{"compound": "alpha-Li3BO3", "system": "Co substitutional on Li (Co_Li), atomic position 4e: 0.01, 0.23, 0.48", "method": "r2SCAN with HSE06 band edges", "ε(-/2-) − Ev [eV]": 6.64, "Ec − ε(-/2-) [eV]": 0.63}
{"compound": "AgCuBr2", "space_group": "Cm", "method": "HSE", "calculated band gap of the monolayer [eV]": 2.90}
{"compound": "chalcopyrite GaAgS2", "system": "interstitial S (S_i), in the growth regime where the defect forms most readily", "method": "r2SCAN with HSE06 band edges", "formation energy with the Fermi level at midgap [eV]": 1.57}
{"compound": "KZn4P3", "space_group": "R-3m", "system": "P on Zn's site, site 6c at 0 0 0.41, in the growth that favours it most", "method": "r2SCAN with HSE06 band edges", "remark": "further charges may be stable", "formation energy with the Fermi level at midgap [eV]": 2.18}
{"compound": "Co2B", "space_group": "I4/mcm", "system": "dilute Mg solute on Co's site", "method": "r²SCAN", "remark": "with a chemical potential of 0.0 eV for the replaced atom", "solution enthalpy referenced to the pure solute element [eV]": 0.85}
{"compound": "InBrF", "space_group": "C2/m", "method": "r2SCAN+rVV10", "calculated band gap of the monolayer [eV]": 3.03, "calculated Eg,dir (monolayer) [eV]": 3.05}
{"compound": "zincblende AlAs", "system": "Ni_i diffusion, q=0", "method": "r²SCAN", "3D migration barrier [eV]": 0.56}
{"compound": "Nb4FeP", "space_group": "P4/mcc", "system": "(110) surface, ending in 1.5 Nb (out of 2 Nb) over Nb", "method": "r²SCAN", "WF [eV]": 3.6}
{"compound": "SrCaTi2O6", "space_group": "Pmc21", "system": "(210) surface, ending in O over O and O, from the bulk band edges", "method": "HSE", "ionization energy [eV]": 7.5}
{"compound": "W2CuBiO8", "space_group": "P-1", "system": "vacant Bi site (Va_Bi)", "method": "r2SCAN with HSE06 band edges", "remark": "further charges may be stable", "number of singly occupied orbitals in the -2 charge state": 1, "number of singly occupied orbitals in the -3 charge state": 0.00}
{"compound": "perovskite VMnO3", "system": "(100)-oriented surface, terminated by 2 O over MnO", "method": "r²SCAN", "WF [eV]": 4.3}
{"compound": "α-PbO2-type TiO2", "system": "interstitial H (H_i)", "method": "HSE", "remark": "further charges may be stable", "ε(+/0) − Ev [eV]": 3.66, "Ec − ε(+/0) [eV]": 0.53}